Compound; Space group; System; Method; Remark; log₁₀ c_v for 50% Ar trapping at 100 °C (c_v in vacancies per host atom); log₁₀ c_v for 50% Ar trapping at 400 °C (c_v in vacancies per host atom); log₁₀ c_v for 50% Ar trapping at 800 °C (c_v in vacancies per host atom)
RuO₂; P4₂/mnm, #136; Ar bound to the O vacancy; r2SCAN+rVV10 on rescaled r2SCAN geometries; "not checked against measurements; run without spin, though r2SCAN would give the crystal moments; the small cell strains the interstitial, raising its energy"; -77.7; -43.1; -27.1